First-principles data

We ran DFT-r2SCAN on the gold(I) sulfide (110) surface [Pn-3m] and found that its ionization potential (IP) is 5.94 eV.
When the Al1 Ga2 N3 (010) surface [Imm2] is calculated with DFT-r2SCAN, the ionization potential (IP) is 6.04 eV.
We ran r2SCAN+rVV10 on the (10-10) surface of Te3S [P3121] and found that its ionization potential (IP) is 5.11 eV.
When the Li1 P1 Sr1 (10-11) surface [P6_3/mmc] is calculated with r2SCAN+rVV10, the ionization potential (IP) is 2.59 eV.